Computed values

Crystal	Case	Functional	Remark	Result
α-cristobalite SiO2(101) with 4.9 single silanols per nm²	band of the O-H stretch of weakly hydrogen-bonded OH bonded to Si (the 2nd highest in wavenumber of 3 such; one mode per cell) at the reacting site after the step Hf-O-H* + HfCl4 → Hf-O-HfCl3* + HCl (earlier: HfCl4 binds at O-H and loses Cl as HCl, then H2O replaces the grafted group's Cl with OH, releasing HCl (three times)), 1.6 nm² cell	rev-vdW-DF2	such values missed their lab check in r2SCAN+rVV10; the product may have lower forms	ν̃_harm 3555 cm⁻¹
a-InGaZnO4 terminated by OH at an areal density of 6.9 nm⁻²	band of the bend of NH bonded to C and Si (mixed with the antisymmetric deformation of CH3 bonded to C; the higher in wavenumber of 2 such; one mode per cell) at the reacting site before the step O-H* + O-SiH2(NHtBu)* → (O)2SiH2* + tBuNH2 (earlier: SiH2(NHtBu)2 binds at O-H and loses NHtBu as tBuNH2), 1.2 nm² cell	rev-vdW-DF2	such values missed their lab check in r2SCAN+rVV10; one small patch, and a learned potential made the glass	ν̃_harm 1396 cm⁻¹
OH/NH-terminated β-Si3N4(0001) (6.0 OH nm⁻², 6.0 NH nm⁻²)	band of the antisymmetric C-H stretch of CH3 bonded to N (the higher in wavenumber of 2 such; 3 modes per cell) at the reacting site after the step O-H* + Hf(NMe2)4 → O-Hf(NMe2)3* + HNMe2, 1.5 nm² cell	r2SCAN+rVV10	such values missed their lab check in r2SCAN+rVV10; the product may have lower forms	mean harmonic wavenumber weighted by IR intensity 3090 cm⁻¹; fundamental frequency in the Morse oscillator model 2960 cm⁻¹; ω_harm (D in place of H) 2286 cm⁻¹
Si(110) surface with all other sites capped by H	band of the Si-Cl stretch of Cl bonded to Si (mixed with the motion of the slab's own bonds; one mode per cell) at the reacting site after the step BCl3(g) → BCl2* + Cl* (at two bonded surface atoms (bare Si and bare Si)), 1.3 nm² cell	r2SCAN+rVV10	the product may have lower forms	ν̃_harm 510 cm⁻¹; ω_harm (D in place of H) 511 cm⁻¹
hydroxylated m-HfO2(-111) with 2.3 terminal and 2.3 bridging OH groups per nm²	band of the Hf-O stretch of OH bonded to two Hf (mixed with the bend of OH bonded to two Hf; the higher in wavenumber of 2 such; one mode per cell) at the reacting site after the step O-H* + HfBr4 → O-HfBr3* + HBr, 1.3 nm² cell	r2SCAN+rVV10	such values missed their lab check in r2SCAN+rVV10; the product may have lower forms; less sure, as it couples to atoms that were held	ν̃_harm 607 cm⁻¹
Mo(110) with no preadsorbed species	band of the antisymmetric deformation of CH3 bonded to C (one mode per cell) at the reacting site before the step Et* → CH2=CH2* + H* (earlier: Et is adsorbed alone), 1.1 nm² cell	PBEsol	such values missed their lab check in r2SCAN+rVV10	ν̃_harm 1254 cm⁻¹